HfZrNb$_2$N$_4$ [Pmm2]; SCAN (remark: doubtful: it includes the strain energy of another functional's geometry); alloy formation enthalpy from the P$\bar{6}$m2 parent compounds HfNbN$_2$ and ZrNbN$_2$ 0.621 meV atom⁻¹
Hf$_3$ZrNb$_4$N$_8$ [P$\bar{6}$m2]; GGA-PBE (remark: doubtful: it includes the strain energy of another functional's geometry); alloy formation enthalpy from the P$\bar{6}$m2 parent compounds HfNbN$_2$ and ZrNbN$_2$ 0.385 meV atom⁻¹
HfZr$_3$Nb$_4$N$_8$ [P$\bar{6}$m2]; DFT-LDA (remark: doubtful: it includes the strain energy of another functional's geometry); alloy formation enthalpy from the P$\bar{6}$m2 parent compounds HfNbN$_2$ and ZrNbN$_2$ 0.349 meV atom⁻¹